DFT results

GeSi2Sn5 (Cm, monoclinic) | GGA-PBE | average distance from Ge to its 4 nearest neighbors: 2.679 Å | average distance from Sn to its 4 nearest neighbors: 2.731 Å
Ge3Si5 (Pm, monoclinic) | GGA-PBE | average distance from Ge to its 4 nearest neighbors: 2.431 Å
V4Co2Ni2Si3Ge (Fmm2) | GGA-PBE | average distance from Ge to its 4 nearest neighbors: 2.412 Å
Si3GeN4O2 (P1) | GGA-PBEsol | average distance from Ge to its 4 nearest neighbors: 1.812 Å
GeN4O2SiTi2 (P1, triclinic) | GGA-PBEsol (remark: doubtful) | average distance from Ge to its 4 nearest neighbors: 1.818 Å
C3Ge2Si3 (Cmm2, orthorhombic) | GGA-PBE | average distance from Ge to its 4 nearest neighbors: 2.117 Å
SnGeCSi5 (Cm) | r²SCAN | average distance from Ge to its 4 nearest neighbors: 2.450 Å | average distance from C to its 4 nearest neighbors: 2.044 Å